Calculated properties

Task: estimate the r2SCAN result for the Cl_O–Cl_O center in alpha-Al₂O₃ (R3̄c, No. 167) (q = 0) (remark: leaves out electrons in basins with no nucleus).
Answer: Bader charge of one Al atom 2.7 Å from the defect center 2.49 e, Bader charge of one Al atom 3.0 Å from the defect center 2.49 e, Bader charge of one Al atom 3.3 Å from the defect center 2.49 e, Bader charge of one Al atom 3.6 Å from the defect center 2.49 e, average Bader charge of 2 O atoms 3.9 Å from the defect center -1.71 e and Bader charge of one Al atom 4.0 Å from the defect center 2.33 e